F-43m AlP with [Mg_Al] = 1.5×10²¹ cm⁻³ (6.25% of Al sites), neutral dopants arranged periodically, fixed undoped r2SCAN cell, without spin-orbit interaction; TASK on r2SCAN geometries (remark: not checked against measurements); hole–dopant coupling strength (RMS matrix element × cell volume, Δk = 0.81 Å⁻¹, 0.16 eV from the VBM): 71 eV Å³